| Crystal | Symmetry | measured | Method | Result |
|---|---|---|---|---|
| orthorhombic TlMnCl3 | Pnma | TlMnCl3 (phase not stated): ordered moment 4.7 μB (for Mn, 77 K) | r2SCAN+U+rVV10 | largest local spin moment inside an integration sphere 4.44 Bohr magnetons; mean spin-splitting energy over the uppermost 1 eV of the occupied bands 0.009 eV; avg. spin splitting (CBM to CBM + 1 eV) 0.004 eV; energy by which the best altermagnetic configuration is favored over the best non-altermagnetic one 0.1 meV per magnetic atom |
| monoclinic PbFeBr5 | C2/c | - | r2SCAN+U+rVV10 | volume 36.9 Å³ per atom |
| monoclinic K2ScHCl6 | C2/m | - | r2SCAN+rVV10 shifted to the HSE06 gap | n(0) 1.71; ε∞ 2.92; refractive index at 589 nm 1.74; birefringence Δn at long wavelengths 0.129; birefringence value (Δn) at λ = 589 nm 0.141; Abbe number 36 |
| trigonal YScIrO6 | P-31c | - | DFT (r2SCAN) | conduction-band effective mass parallel to the ab plane 1.3 m_e; c-axis electron effective mass 1.6 m_e |